Calculated properties

Ni(CH2CHCH2)Cp adsorbed on Ni-terminated δ-Ni2Si(100) (axes b < a < c) precovered with 3.8 Cl per nm², 1.05 nm² cell; r2SCAN+rVV10//rev-vdW-DF2 (remark: the same calculation in rev-vdW-DF2 missed its lab check on clean surfaces); formation energy (against Ni(CH2CHCH2)Cp(g)): -2.73 eV; change in adsorption energy from the clean surface (positive if weaker): 0.83 eV
ligand exchange reaction [In(H₂O)₆]³⁺ + CN⁻ → [In(CN)(H₂O)₅]²⁺ + H₂O in water, ligand, in any protonation state: cyanide; ωB97M-V/SMD//B3LYP-D4 with 12 explicit outer waters plus a DLPNO-CCSD(T) correction found without them (remark: the same calculation in ωB97M-V/SMD missed its lab check; the method's mean absolute error on like measurements is 2.3 log units); log10 of the binding constant at 25 °C: 10.4
non-crystalline In–Ga–Zn oxide with [In]:[Ga]:[Zn] = 3:1:1, O atom (bonded to 2 In and 2 Zn; 2.81 Å from the defect) at interstitial H (charge +1; as a hydroxyl; nearest metals Ga at 2.4 Å, Zn at 2.4 Å, Zn at 2.7 Å, In at 3.0 Å and In at 3.2 Å); HSE06 on r2SCAN geometries (remark: such values missed their lab check; a learned potential made the glass); quadrupole coupling C_Q of ¹⁷O: 2.13 MHz
non-crystalline In–Ga–Zn oxide with [In]:[Ga]:[Zn] = 2:1:2, O atom (bonded to 2 In, 1 Ga and 1 Zn; 3.13 Å from the defect) at an O vacancy with one H 2.1 Å away (charge -1; as H on metal; the missing O was bonded to 3 In and 1 Zn; the metals nearest to the vacant site are Zn at 1.7 Å, In at 1.7 Å, In at 2.1 Å, In at 2.6 Å and Zn at 3.6 Å); DFT-r2SCAN (remark: not checked against measurements; a learned potential made the glass; it may ionize in a larger cell; metals trap two of the electrons, and in HSE06 such forms are almost never as stable as charge +1; without the cell's charged background, about 0.2 eV higher per unit of positive charge; with the core hole its sign may differ); initial-state O 1s binding-energy shift (relative to its element's mean in the defect-free film): -0.50 eV; initial-state O 1s binding-energy shift (relative to the same atom without the defect): -0.14 eV
Mo [Im-3m], periodically ordered alloy containing 1 Zr_Mo per 16 Mo lattice sites, Mo₁₅Zr cell in Pm-3m, no net charge, uniaxial-stress tension in [100], other stress components zero; DFT-r2SCAN; transverse strain (perpendicular to the load and to [010], at 12.5% tensile strain): -3.2 %; transverse strain (perpendicular to the load and to [010], at 15% tensile strain): -4.1 %; transverse strain (perpendicular to the load and to [010], at 17.5% tensile strain): -5.0 %
bare (0001)-oriented cobalt surface, surface Co atom (bonded to 9 Co, and to Al of the adsorbate; 0.2 Å below the adsorbate-free surface's top heavy atom) beside intact adsorbed AlCl3, surface coverage 1.19 nm⁻²; PBEsol ΔSCF on r2SCAN+rVV10 geometries (remark: its lab check passed, but had no case like this; its calibration, in a metal, may not carry over; at best metastable, as a reacted form is lower; about the mean of a spin-split line); core-level Co 2p3/2 binding energy (from the Fermi level, calibrated to one measured line): 778.22 eV
H_i in a-In-Si-O (In:Si = 5:1), independent structural model 2 with 155 atoms; r2SCAN + transition-state theory (remark: a learned potential made the glass; not checked against measurements); ratio of the proton's diffusivity to the deuteron's (at 100 °C): 1.4; ratio of the proton's diffusivity to the deuteron's (at 200 °C): 1.3; ratio of the proton's diffusivity to the deuteron's (at 300 °C): 1.3; ratio of the proton's diffusivity to the deuteron's (at 400 °C): 1.2
isolated slab with 8 metal-atom layers built from bulk ferroelectric Pca21 ZrO₂ in the (101) orientation, polar axis ∥ c, HCl coverage of 1 per 37 Å² cell on each face, face signs from as-cut P; PBEsol on r2SCAN+rVV10 geometries (remark: not checked against measurements; the film left that phase as it relaxed, and what it became depends on the search; the bare film is only metastable); energy change from the bare film (per HCl taken up, negative if favorable): -2.774 eV